Q: What does DFT (r2SCAN) give for an O atom (bonded to 1 In, 1 Ga and 2 Zn; 3.64 Å from the defect) at interstitial H (charge -1; as a hydroxyl; nearest metals Ga at 2.4 Å, In at 2.6 Å, In at 2.6 Å, Zn at 3.0 Å and Ga at 3.2 Å) in InGaZnO₄ (amorphous, quench rate = 270 K/ps) (remark: such values missed their lab check; a learned potential made the glass; it may ionize in a larger cell; metals trap two of the electrons, and in HSE06 such forms are almost never as stable as charge +1; includes a lasting rearrangement of the glass)?
A: The ¹⁷O quadrupole coupling constant (C_Q) is 3.61 MHz and the EFG asymmetry parameter η is 0.61.

Task: estimate the DFT-PBEsol result for a 4-atom Sb cluster on TiN(111), with a full layer of NH in the places of the next N (unreacted with the surface) (remark: the same calculation in r2SCAN+rVV10 missed its lab check; an idealized termination).
Answer: energy of the heaped or upright form less the flat-lying form -1.33 eV

Task: estimate the DFT (r2SCAN) result for O bound to the Al vacancy in AlRu (Pm3̄m) (remark: not checked against measurements; the lone vacancy reconstructs, with one Ru atom moved from its own site to a site of Al).
Answer: log₁₀ c_v for 50% O trapping at 100 °C (c_v in vacancies per host atom) -11.8, log₁₀ c_v for 50% O trapping at 400 °C (c_v in vacancies per host atom) -6.8 and log₁₀ c_v for 50% O trapping at 800 °C (c_v in vacancies per host atom) -4.5

Q: What does r²SCAN ΔSCF on r²SCAN+rVV10 geometries give for an O atom (in C8H21HfN2O; bonded to H and Hf, and to Hf of the surface; donating an H bond to O) of the adsorbed product of the step O-Hf(NEt2)3* + H2O → O-Hf(NEt2)2(OH)* + HNEt2 (earlier: Hf(NEt2)4 binds at O-H and loses NEt2 as HNEt2) on hydroxyl-covered monoclinic HfO₂(1̄11) with OH densities of 2.3 nm⁻² (terminal) and 2.3 nm⁻² (bridging) (coverage 0.76 per nm²) (remark: not checked against measurements; the product may have lower forms)?
A: The E_B(O 1s) − E_B(O 1s of O bonded to 2 H in gas-phase H₂O) is -3.20 eV, the initial-state component of the O 1s binding energy shift with respect to O coordinated by 2 H atoms in gaseous H₂O is 0.15 eV and the electronic relaxation part of the oxygen 1s XPS shift, referenced to O attached to 2 H in H₂O vapour is -3.35 eV.